r2SCAN+rVV10 gives NbCl5 adsorbed on bare cubic TaN(100), distorted (coverage 0.65 per nm², intact) (remark: distant slab atoms move, so it may depend on the cell's size; the thin slab distorts; the surface is metastable, as it has a lower form) a shortest bond from adsorbate Nb to surface Ta of 2.82 Å, a shortest bond from adsorbate Cl to surface Ta of 2.42 Å, a shortest bond from adsorbate Nb to surface N of 2.26 Å and a largest change in Nb-Cl bond length on adsorption of 0.270 Å.